{"formula": "Ga2AsSb", "sg": "Cm", "case": "Zn substituting for Ga (site 4 of 8), 1 in 24", "xc": "PET-OMat-S (machine-learned potential)", "substitutional energy [eV]": 0.39}
{"formula": "MnLa2MgO6(11-20)", "sg": "No. 148", "case": "thickness t = 5.5 Å", "xc": "HSE06 hybrid DFT", "avg. NN distance rNN [angstrom]": 1.949, "distance between the top and bottom atomic planes of the slab [angstrom]": 4.705, "shortest nearest-neighbor distance [angstrom]": 1.778}